Computed values

| formula | symmetry | case | functional | remark | result |
|---|---|---|---|---|---|
| bixbyite diindium trioxide | - | Na replacing In ($\mathrm{Na_{In}}$), C2-symmetric In site, charge -2, no free-carrier scattering, 1e20 defects/cm³ | r2SCAN + T-matrix and Boltzmann transport | this method missed its lab check on dopants that give free carriers; the defect's scattering is probably a little low; the change in the bonds probably reaches beyond the atoms calculated | lattice thermal conductivity κ$_L$ at 300 K including only the force-constant perturbation of the defect 11.7 W/m-K |
| Ta$_2$AlC | P6$_3$/mmc, hexagonal | Sb diffusing by the vacancy mechanism, on Al's site, paired with a vacancy of Al | DFT-r2SCAN | not checked against measurements; activation energies built on it missed their lab check | activation energy for migration within the (001) plane 0.71 eV; highest saddle-point energy for solute jumps, relative to the most stable solute–vacancy pair 0.50 eV |
| monolayer H-WTe2 on a polar monolayer of α-In2Se3 | - | 2×2 on √3×√3 cells, rotated by 30°, the polar layer strained to fit, the polar layer's dipole towards H-WTe2, which lies on its fourfold side | rev-vdW-DF2 | not checked against measurements; sensitive to the choice of valence shells | interlayer binding energy 15.23 meV/Å^2; van der Waals gap (distance between facing atomic planes) 3.570 Å |
| diamond(111) bearing one H atom on each of its top C atoms | - | etch step (*C)3CH + HF(g) → (*C)3CF + H2(g) (HF replacing H), 0.88 nm² cell | rev-vdW-DF2//r2SCAN+rVV10 | not checked against measurements | E$_{ads}$ = E(surface + reactant) − E(surface) − E(reactant) -0.10 eV; relative energy of the separated products (separated reactants = 0) 0.61 eV; relative energy of the adsorbed product state (separated reactants = 0) 0.56 eV; desorption energy of the gas-phase product 0.05 eV |
| amorphous In-Ga-O with In:Ga = 1:1 | - | O atom (bonded to 1 In and 2 Ga; 3.38 Å from the defect) at an O vacancy with one H 2.1 Å away (charge -1; as H on metal; the missing O was bonded to 3 Ga; the metals nearest to the vacant site are Ga at 1.7 Å, In at 1.7 Å, Ga at 2.7 Å, Ga at 3.3 Å and Ga at 3.4 Å) | LAK on r2SCAN geometries | such values missed their lab check; a learned potential made the glass; metals trap two of the electrons, and in HSE06 such forms are almost never as stable as charge +1; includes a lasting rearrangement of the glass | ¹⁷O quadrupole coupling C_Q (eQV_zz/h) 5.31 MHz |
| SiH$_2$Cl$_2$ on Si-terminated C54 TiSi$_2$(111) with a preadsorbed iodine density of 5.9 × 10¹⁴ atoms/cm² | - | 1.36 nm² cell | r2SCAN+rVV10//rev-vdW-DF2 | the same calculation in rev-vdW-DF2 missed its lab check on clean surfaces; the surface itself rearranges; the layer rearranges into a lower form than its reference | adsorption energy ΔE$_{ads}$ (exothermic negative) -0.42 eV |
| rock salt Al0.75Sc0.25N with As on 4.17% of the anion sites | - | stress-free, one quasi-random Al36Sc12N46As2 cell | DFT (LDA) | the same calculation in r2SCAN+rVV10 missed its lab check | total energy relative to the wurtzite structure 163.1 meV per formula unit |
| diamond-cubic Ge | Fd-3m | P on Ge's site next to a vacancy of Ge, net spin 0 μB at charge -1 and 1 μB at charge -2 | DFT-HSE06 | the spin is unsure; depends on the cell's size | E(2−/1−) - E$_{VBM}$ 0.42 eV; E$_{CBM}$ - E(2−/1−) 0.38 eV |
| the reaction Ru(EtCp)(dmpd)* → Ru(CH3C(CH)CHC(CH2)CH3)(EtCp)* + H* on Ru(10-15) precovered with 5.9 NH per nm² | - | 1.69 nm² cell, dmpd: 2,4-dimethylpentadienyl | RPBE//rev-vdW-DF2 | the layer rearranges into a higher form than its reference, and a lower one may exist; the search may have missed a lower arrangement of the layer; the reactant is unbound in this method, so this means little | activation energy from the adsorbed reactant 0.19 eV |
| CH3OH adsorbed on Ir(211) precovered with 1.6 acac per nm² | - | 1.82 nm² cell, acac: acetylacetonate | r2SCAN+rVV10//rev-vdW-DF2 | the same calculation in rev-vdW-DF2 missed its lab check on clean surfaces; the layer has a lower arrangement that the search missed; the search may have missed a lower arrangement of the layer; the clean surface's cell may differ in width | shift in adsorption energy vs. the clean surface (positive if weaker) -0.18 eV |
| O vacancy with added H and F near the interface of monoclinic HfO2(001) on amorphous SiO2 | - | 0.2 Å into the monoclinic HfO2 from interface 1 | HISS | one site in one model; a metastable level in HSE06; the same calculation in HSE06 missed its lab check | trap level E$_t$(+1/0) above E$_V$ of monoclinic HfO$_2$ 2.06 eV |
| the gas-phase oxidative addition RuH2(PF3)3 + SiH2Cl2 → RuH2(SiH2Cl)Cl(PF3)3 | - | - | ωB97M-V//ωB97X-D3(BJ) | this method missed its lab check on transition metals' reaction enthalpies; an atom bridges the metal and another atom in the product | 298 K reaction enthalpy -71.8 kJ/mol; ΔG$_{rxn}$ (100 °C, 1 bar) 1.2 kJ/mol; ΔG$_{rxn}$ (200 °C, 1 bar) 21.8 kJ/mol; ΔG$_{rxn}$ (300 °C, 1 bar) 42.3 kJ/mol; ΔG$_{rxn}$ (400 °C, 1 bar) 62.8 kJ/mol |
| titanium trialuminide | I4/mmm, tetragonal | C atoms randomly occupying interstitial sites, D022 structure, 6.2 per 100 lattice sites | DFT-PBEsol | - | N(E$_F$) 0.34 states/(eV atom) |
| α-aluminum(III) oxide | - | defect pair of C replacing Al and Ge replacing Al ($\mathrm{C_{Al}}$–$\mathrm{Ge_{Al}}$), charge -1, spin 1/2, about C3 symmetry, nucleus: Al with 6 O at 1.84 to 2.00 Å, 4.4 Å from the atom with the most spin, mean of 3 alike | PBEsol on HSE06 geometries | this charge is never the stable one | aluminum-27 nuclear quadrupole coupling eQV_zz/h 3.09 MHz; net spin within the atom's Voronoi cell 0.003 electrons |
| monoclinic hafnium(IV) oxide | P2$_1$/c, monoclinic | defect pair of C replacing O and La replacing Hf ($\mathrm{C_{O}}$–$\mathrm{La_{Hf}}$), on the O site with 4 Hf neighbours at a mean 2.20 Å, net spin 1 μB at charge -2 and 0 μB at charge -3, in a metastable form at charge -3 | DFT-HSE06 | the pair isn't bound at some charges; such values missed their lab check | 0 K emission peak width (FWHM) for capture of a CBM electron by the -2 charge state 0.47 eV |
| reaction TiCpCl2* → TiCl2* + (Cp)* on Si-terminated TiSi(210) (axes b < c < a) | - | - | r2SCAN+rVV10//rev-vdW-DF2 | the same calculation in rev-vdW-DF2 missed its lab check; DFT didn't follow the whole path | activation energy from the adsorbed reactant 1.23 eV |
| reactant complex of the gas-phase abstraction Cu(dmap)2 + OH → Cu(CH3N(CH3)CHCH(CH3)O)(dmap) + H2O | - | singlet; dmap: 1-dimethylamino-2-propoxide | ωB97X-D3(BJ) | - | S − S(separated reactants) at 298 K and 1 bar -164.4 J/(mol K); additional inter-reactant Cu–O bond distance 1.80 Å; Mayer bond order of the additional Cu–O bond between the two reactants 1.04; Hirshfeld charge of the first reactant fragment 0.28 e |
| reaction iPr-amd* → CH3CH(CH3)NCCH3* + CH3CH(CH3)N* on Al-terminated NiAl(100) | - | iPr-amd: N,N'-diisopropylacetamidinate | optB88-vdW//rev-vdW-DF2 | the same calculation in rev-vdW-DF2 missed its lab check | activation energy from the adsorbed reactant 0.13 eV |
| WO$_2$(C$_2$H$_2$O$_3$)(OH)⁻ (aq) | - | distorted square pyramidal, singlet, ligand bound by 1 alcohol O and 1 carboxyl O; ligand, in any protonation state: glycolate | ωB97M-V/SMD//B3LYP-D4 with no outer waters | - | net atomic charge of tungsten from intrinsic atomic orbitals 2.08 e; intrinsic atomic orbital charge on the glycolate ligand -1.12 e; IAO partial charge of the OH ligand -0.43 e; mean IAO partial charge per oxo oxygen -0.76 e; q$_{IAO}$(most positive H) 0.410 e |
| wurtzite gallium mononitride | - | Ce replacing Ga ($\mathrm{Ce_{Ga}}$), charge +1 | r2SCAN + T-matrix | not checked against measurements; the defect's scattering is probably a little low; a charged defect's resonance can depend on the cell's size | frequency of the lowest phonon-scattering resonance, sharp or broad, determined from scattering phase shifts 2.3 THz |
| zinc-blende GaAs | F-43m | Zn on Ga's site next to interstitial H, charge 0, atom: As with 1 Zn at 2.38 Å and 3 Ga at 2.44 Å, 2.4 Å from the defect | PBEsol ΔSCF on r2SCAN geometries | such values missed their lab check; one k-point can split like atoms by about 0.3 eV | As 3d core-level shift (CLS) referenced to the ideal bulk crystal -0.17 eV |
| HfAl$_2$O$_5$ glass | - | one Ne atom | transition-state theory on r2SCAN on r2SCAN+rVV10 geometries | not checked against measurements; a learned potential made the glass; uncertain by an order of magnitude or more; a real film may be far more permeable; in some cells the top is approximate, as no saddle converged, or what the saddle joins is unconfirmed, or the barrier is only a lower bound for its path | common logarithm of the infinite-dilution permeability in mol m⁻¹ s⁻¹ Pa⁻¹ at T = 25 °C (median of 5 supercells) -65.2; common logarithm of the infinite-dilution permeability in mol m⁻¹ s⁻¹ Pa⁻¹ at T = 200 °C (median of 5 supercells) -46.3; common logarithm of the infinite-dilution permeability in mol m⁻¹ s⁻¹ Pa⁻¹ at T = 400 °C (median of 5 supercells) -36.8 |
| amorphous In-Ga-Zn-O (In:Ga:Zn = 3:1:1) | - | O atom (bonded to 1 In, 1 Ga and 1 Zn; 3.37 Å from the defect) at interstitial H (charge -1; as a hydroxyl; nearest metals Zn at 2.3 Å, In at 2.4 Å, In at 2.5 Å, In at 3.0 Å and In at 3.2 Å) | DFT-r2SCAN | such values missed their lab check; a learned potential made the glass; it may ionize in a larger cell; metals trap two of the electrons, and in HSE06 such forms are almost never as stable as charge +1 | ¹⁷O quadrupole coupling C_Q (eQV_zz/h) 5.78 MHz; quadrupolar asymmetry parameter η$_Q$ 0.26 |
| amorphous In-Zn oxide (In:Zn = 1:2) | - | Zn atom (bonded to 4 O; 3.82 Å from the defect) at an O vacancy with one H 2.6 Å away (charge -1; as H on metal; the missing O was bonded to 2 In and 1 Zn; the metals nearest to the vacant site are Zn at 1.7 Å, In at 1.7 Å, In at 1.9 Å, In at 3.2 Å and Zn at 3.7 Å) | DFT-r2SCAN | not checked against measurements; a learned potential made the glass; metals trap two of the electrons, and in HSE06 such forms are almost never as stable as charge +1; without the cell's charged background, about 0.2 eV higher per unit of positive charge; with the core hole its sign may differ | initial-state Zn 1s binding energy relative to the average for zinc in the defect-free film -0.21 eV; Zn 1s binding energy shift in the initial-state approximation, relative to the same atom without the defect -0.31 eV |
| [Cd(C$_2$H$_8$N$_2$)$_2$(H$_2$O)$_2$]2+ in water | - | distorted octahedral, singlet, ligand bound by 4 amine N; ligand, in any protonation state: ethylenediamine | B3LYP-D4/C-PCM with no outer waters | - | shortest Cd–N(amine) bond length 2.336 Å; longest Cd–N_am bond length 2.370 Å; length of the Cd–O(aqua) bond 2.503 Å |
| initially clean Mo(100) with 15.2 S atoms added per nm² | - | recoil ejection of S from the surface, kick along the outward normal to the S atom, which has 3 S-Mo bonds to the surface and is outermost, 0.79 nm² cell at 0 K | RPBE on r2SCAN geometries | the same calculation in r2SCAN missed its lab check on differences between elements' cohesive energies | E$_{removal}$ (neutral S to infinite separation, unrelaxed) 5.41 eV |
| amorphous In-Ga-Zn oxide (In:Ga:Zn = 1:4:1) | - | O atom (bonded to 1 In and 2 Ga; 2.94 Å from the defect) at interstitial H (charge +1; as a hydroxyl; nearest metals Ga at 2.5 Å, Ga at 2.5 Å, Ga at 2.8 Å, Ga at 2.8 Å and In at 3.0 Å) | HSE06 on r2SCAN geometries | such values missed their lab check; a learned potential made the glass | ¹⁷O quadrupole coupling C_Q (eQV_zz/h) 4.91 MHz |
| amorphous In-Ga-Zn oxide (In:Ga:Zn = 2:1:2) | - | Zn atom (bonded to 4 O at 1.93 to 2.29 Å), defect-free, quenched sample 7 | LAK on r2SCAN geometries | such values missed their lab check; a learned potential made the glass | ⁶⁷Zn quadrupole coupling constant (C_Q) 35.8 MHz |
| V_O + 2H defect close to the β-Ga$_2$O$_3$(-201)/amorphous Al$_2$O$_3$ interface | - | 3.3 Å into the β-Ga2O3 from interface 1 | DFT-HSE06 | one site in one model; one charge is only metastable; the passivant doesn't stay bonded at the defect; includes a wider rearrangement of the stack; its depth differs with its charge; this method missed its lab check | charge transition level (CTL) +3/+2 with the β-Ga$_2$O$_3$ VBM set to zero -0.28 eV |
| gaseous TeMe(NHtBu) | - | name: (tert-butylamido)(methyl)tellurium | ωB97M-V//ωB97X-D3(BJ) | not checked against measurements; spin-contaminated | vertical electron detachment energy of the anion 1.37 eV |
| α-cristobalite SiO2(101) with 4.9 single silanols per nm² | - | band of the C-C stretch of CH bonded to two C and Ru (mixed with the bend of CH bonded to two C and Ru; the higher in wavenumber of 2 such; 2 modes per cell) at the reacting site before the step O-Ru(C5H5)* + H2O → O-Ru(OH)* + CpH (earlier: RuCp2 binds at O-H and loses Cp as CpH), 1.6 nm² cell | r2SCAN+rVV10 | - | bond length averaged over the stretching bonds 1.436 Å; Cartesian IFC between the bonded atoms in the bond direction 27.5 eV/Å²; share of the assigned vibration in the band 80 % |
| one H substituting for O in amorphous In-Sn-Zn oxide (In:Sn:Zn = 1:1:1) | - | mean over sites | HSE06 + transition-state theory with r2SCAN prefactors | a learned potential made the glass; not checked against measurements; in r2SCAN it would probably ionise first at some sites | base-10 logarithm of the transition-state-theory rate (per second) of the lowest-barrier H hop between metal neighbors, q = +1, 100 °C -13.9; base-10 logarithm of the transition-state-theory rate (per second) of the lowest-barrier H hop between metal neighbors, q = +1, 250 °C -6.1; base-10 logarithm of the transition-state-theory rate (per second) of the lowest-barrier H hop between metal neighbors, q = +1, 400 °C -1.7 |